First-principles data

SnGa$_{2}$Au$_{4}$Sr [R$\bar{3}$m, #166]
functional: r²SCAN
mean net atomic charge of Sr from Bader analysis: 1.45 e
mean net atomic charge of Au from Bader analysis: -0.81 e
mean net atomic charge of Ga from Bader analysis: 0.56 e
mean net atomic charge of Sn from Bader analysis: 0.67 e

V$_{3}$Mg$_{2}$Cu$_{2}$KO$_{12}$ [C2/c, #15]
functional: r2SCAN+U
mean net atomic charge of K from Bader analysis: 0.86 e
mean net atomic charge of Cu from Bader analysis: 1.26 e
mean net atomic charge of Mg from Bader analysis: 1.77 e
mean net atomic charge of V from Bader analysis: 2.30 e
mean net atomic charge of O from Bader analysis: -1.15 e

TiFeNiPt [Pmmm]
functional: r²SCAN
mean net atomic charge of Ti from Bader analysis: 1.46 e
mean net atomic charge of Fe from Bader analysis: 0.17 e
mean net atomic charge of Ni from Bader analysis: -0.30 e
mean net atomic charge of Pt from Bader analysis: -1.34 e

MoLu$_{2}$O$_{6}$ [I4$_{1}$/acd, #142]
functional: r²SCAN
mean net atomic charge of Lu from Bader analysis: 2.24 e
mean net atomic charge of Mo from Bader analysis: 2.78 e
mean net atomic charge of O from Bader analysis: -1.21 e

Al$_{5}$Ir$_{6}$Nb [Immm, #71]
functional: r²SCAN
mean net atomic charge of Nb from Bader analysis: 1.60 e
mean net atomic charge of Ir from Bader analysis: -2.11 e
mean net atomic charge of Al from Bader analysis: 2.21 e

Mg$_{4}$Y$_{3}$Sr [P4/mmm, #123]
functional: r²SCAN
mean net atomic charge of Sr from Bader analysis: 1.12 e
mean net atomic charge of Y from Bader analysis: 0.93 e
mean net atomic charge of Mg from Bader analysis: -0.97 e

MnSrAsF [P4/nmm, #129]
functional: r²SCAN
mean net atomic charge of Sr from Bader analysis: 1.61 e
mean net atomic charge of Mn from Bader analysis: 0.76 e
mean net atomic charge of As from Bader analysis: -1.50 e
mean net atomic charge of F from Bader analysis: -0.87 e

Al$_{3}$La$_{5}$Sr [P6$_{3}$/mcm, #193]
functional: r²SCAN
mean net atomic charge of Sr from Bader analysis: 1.12 e
mean net atomic charge of La from Bader analysis: 0.83 e
mean net atomic charge of Al from Bader analysis: -1.76 e

Hf2(CN2)N2 [P-3m1]
functional: r²SCAN
mean net atomic charge of Hf from Bader analysis: 2.48 e
mean net atomic charge of C from Bader analysis: 1.78 e
mean net atomic charge of N from Bader analysis: -1.68 e

RhNiCuS$_{4}$ [Imma, #74]
functional: r²SCAN
mean net atomic charge of Cu from Bader analysis: 0.61 e
mean net atomic charge of Ni from Bader analysis: 0.77 e
mean net atomic charge of Rh from Bader analysis: 0.64 e
mean net atomic charge of S from Bader analysis: -0.50 e

Pd5In2 [Pnma]
functional: r²SCAN
mean net atomic charge of Pd from Bader analysis: -0.32 e
mean net atomic charge of In from Bader analysis: 0.80 e

V$_{5}$P$_{3}$ [P6$_{3}$/mcm, #193]
functional: r²SCAN
mean net atomic charge of V from Bader analysis: 0.97 e
mean net atomic charge of P from Bader analysis: -1.61 e